Li<sub>2</sub>NbO<sub>6</sub>Ta [R-3] | DFT-HSE06 | calculated widest gap near the Fermi level 4.185 eV | calculated gap between filled and empty levels 4.185 eV
ordered GeS<sub>1.4</sub>Se<sub>0.6</sub> [P3m1], antimony substituting for selenium (site 2 of 3), site fraction 1/12 | PBE+D3(BJ) | lattice constant a 3.473 Å | lattice constant c 29.35 Å | mean distance from the doped site to its 3 nearest neighbours 2.690 Å | change in volume per atom 1.039 %
BiLi<sub>2</sub>NbO<sub>6</sub> [R-3], (11-20) surface plane, 5.3-Å-thick slab | DFT-PBE | calculated band gap 1.06 eV
AlGa3P4 [P-43m] | PBE+D3(BJ) | calculated band gap 1.68 eV